{"formula": "MnNiN2", "sg": "I-42d, tetragonal", "case": "Zn_Ni defect, 1 of 8 replaced", "xc": "r²SCAN+rVV10", "N(E) within ~0.4 eV of EF [states/eV per atom]": 0.658}
{"formula": "V2W5Mo5", "sg": "C2/m", "case": "neutral V vacancy, 36-atom cell", "xc": "r²SCAN+SOC", "N(E) within ~0.4 eV of EF [states/eV per atom]": 0.507}
{"formula": "NaSrGaF6", "sg": "P312", "case": "neutral F vacancy, 27-atom cell, from the pure elements", "xc": "HSE06", "E_form [eV]": 6.00}
{"formula": "double perovskite NaBa2O6I", "case": "(1 1 0) slab, 11.7 Å slab", "xc": "vdW-DF3-opt1", "calculated min. direct gap [eV]": 2.434}
{"formula": "Na3BrI2", "sg": "I4/mmm, tetragonal", "xc": "r²SCAN+D3(BJ)", "harmonic mean of the directional hole effective masses [m₀]": 0.943}
{"formula": "Ba2ScO4", "sg": "I4/mmm, tetragonal", "case": "(1 0 0) slab, 6.2 Å slab", "xc": "HSE06", "workfunction [eV]": 4.95}
{"formula": "La2Y3LuO9", "sg": "P3m1, trigonal", "case": "V_Y^{0} defect (site 3 of 3), 45-atom simulation cell", "xc": "PBEsol", "calculated largest energy gap near the Fermi level [eV]": 3.992, "calculated electronic gap between occupied and empty levels [eV]": 0.000}
{"formula": "BaSrGe3", "sg": "Cmcm", "xc": "PET-OMAD-S (machine-learned potential)", "softest optical mode frequency at q = 0 (negative if unstable) [cm^-1]": 19.04}
{"formula": "Sc6Se2S3", "sg": "C2/m", "case": "Cl substituting for S (site 2 of 2), 1 in 9", "xc": "r²SCAN", "N(E) within ~0.4 eV of EF [states/eV per atom]": 0.563}
{"formula": "PtAu8", "sg": "I4/mmm, tetragonal", "xc": "PBEsol", "elastic stiffness c33 [GPa]": 208.9, "elastic stiffness c44 [GPa]": 42.81, "Poisson's ratio (Hill)": 0.426, "polycrystalline P-wave velocity [km s⁻¹]": 3.393, "transverse acoustic velocity vT in polycrystalline form [km s⁻¹]": 1.220, "Debye characteristic temperature from elastic data [K]": 161.3}
{"formula": "BaSc2S3", "sg": "P-3m1", "case": "(11-20) surface, 5.7 Å film", "xc": "vdW-DF3-opt2", "workfunction [eV]": 2.75}
{"formula": "Cu2HfS3", "sg": "P21/m, monoclinic", "xc": "r²SCAN+D3(BJ)-ATM", "atomic volume [A^3/atom]": 18.7}
{"formula": "Y2Ni4AlSi3", "sg": "P-4m2, tetragonal", "case": "V_Si^{0} defect (4-fold site), 30-atom cell, chemical potentials of the pure elements", "xc": "HSE06", "remark": "doubtful: it includes the strain energy of another functional's geometry", "E_form [eV]": 3.43}
{"formula": "GeSiO4", "sg": "P-421m", "case": "neutral Si vacancy, 24-atom cell, from the pure elements", "xc": "MS2", "remark": "doubtful: it includes the strain energy of another functional's geometry", "E_form [eV]": 14.48}
{"formula": "GaAlSeS", "sg": "P-3m1, trigonal", "case": "2D sheet, 1L", "xc": "LDA", "remark": "doubtful", "E_vac − E_CBM [eV]": 3.78}
{"formula": "RuCrO4", "sg": "Cmmm", "xc": "r²SCAN+rVV10", "remark": "doubtful", "calculated energy gap [eV]": 0.00}
{"formula": "BiFeO3", "sg": "R-3c, rhombohedral", "xc": "r²SCAN", "maximum site-projected spin moment [μ_B]": 4.148, "experimental value": "BiFeO3 (R3c): ordered moment 3.75 μB (for Fe)"}
{"formula": "YMo2W2Cu3O12", "sg": "C2/m, monoclinic", "xc": "r²SCAN", "ρ [g/cc]": 7.814, "average nearest-neighbor distance ⟨dNN⟩ [angstrom]": 2.000, "unit-cell edge length a [angstrom]": 10.62, "b-axis length [angstrom]": 7.539, "lattice constant c [angstrom]": 7.599, "conventional-cell β [°]": 133.9}
{"formula": "Pt8Au", "sg": "I4/mmm, tetragonal", "case": "V_Pt^{0} defect (next to 2 Au and 10 Pt), 27-site supercell, μ_Pt at the Pt-rich limit", "xc": "MACE-MPA-0 (machine-learned potential)", "E_form [eV]": 0.76}
{"formula": "Ti3CS", "sg": "Cmcm, orthorhombic", "xc": "r²SCAN", "N(E) within ~0.4 eV of EF [states/eV per atom]": 0.439}
{"formula": "NaReF6", "sg": "Fm-3m, cubic", "case": "W_Re defect, 1 of 4 replaced", "xc": "PBEsol", "substitution energy E_sub [eV]": -2.90}
{"formula": "LaNiGeN", "sg": "P4/nmm, tetragonal", "case": "V_La^{0} defect, 32-atom cell, chemical potentials of the pure elements", "xc": "HSE06", "remark": "doubtful: it includes the strain energy of another functional's geometry", "E_form [eV]": 4.85}
{"formula": "CaRhGa3", "sg": "I4mm", "case": "neutral Ga vacancy (8-fold site), 25-atom cell", "xc": "r²SCAN", "N(E) within ~0.4 eV of EF [states/eV per atom]": 0.488}
{"formula": "Ti4MnCo5", "sg": "P4/mmm", "case": "(110) surface, 4.2 Å film", "xc": "PBEsol", "average nearest-neighbor distance ⟨dNN⟩ [angstrom]": 2.337, "separation of the film's two opposite outermost atomic planes [angstrom]": 2.181, "closest atom–atom distance [angstrom]": 2.309}